Sr$_{3}$SbBO$_{3}$ (P6$_{3}$/mmc, No. 194), holes | HSE06+SOC | thermoelectric power at room temperature and a carrier density of 1e+18 cm⁻³ 545 μV/K | thermoelectric power at room temperature and a carrier density of 1e+19 cm⁻³ 351 μV/K | thermoelectric power at room temperature and a carrier density of 1e+20 cm⁻³ 186 μV/K | thermoelectric power at room temperature and a carrier density of 1e+21 cm⁻³ 108 μV/K
type-II clathrate Ge (Fd-3m) | r2SCAN | static dielectric constant κ 11.6; vs experimental value: Ge (phase not stated): static permittivity = 16 (at 35 GHz)
Nb4Co2C (Fd-3m) | r2SCAN | root-mean-square displacement of Nb along one axis at 298 K 0.060 angstrom | root-mean-square displacement of Co along one axis at 298 K 0.076 angstrom | root-mean-square displacement of C along one axis at 298 K 0.063 angstrom
monoclinic NbTe2 (C2/m) | r²SCAN+rVV10 | calculated band gap with SOC 0.00 eV; vs experimental value: band gap = 0 eV (a metal, no gap)